## NaGaP (C2/m)
r²SCAN results
shear elastic modulus: 22 GPa
E-modulus: 56 GPa

## BaIr$_{2}$Si$_{2}$ (P2$_{1}$/c)
r²SCAN results
shear elastic modulus: 49 GPa
E-modulus: 131 GPa